DFT results

| formula | case | functional | remark | highest occupied level of the slab (relative to vacuum) [eV] | lowest unoccupied level of the slab (relative to vacuum) [eV] |
|---|---|---|---|---|---|
| (-111) facet of monoclinic HfO2 bearing 2.3 terminal and 2.3 bridging hydroxyl (OH) groups per square nanometer | full inhibitor layer of aniline (bound by aniline + OH* → C6H6N* + H2O), lateral cell area 1.31 nm², 4.6 molecules per square nanometre | r2SCAN+rVV10 | the full layer is unfavourable at 200 °C and 100 Pa | -4.83 | -1.79 |
| GaN(0001) with a mixed 3:1 OH:H2O termination, one group on every top Ga atom | full inhibitor layer of aniline (bound by aniline + OH* → C6H6N* + H2O), lateral cell area 1.05 nm², 2.9 molecules per square nanometre | r2SCAN+rVV10 | sensitive to the site; some protons have moved; the slab has a lower form; this layer may not form | -5.92 | -3.06 |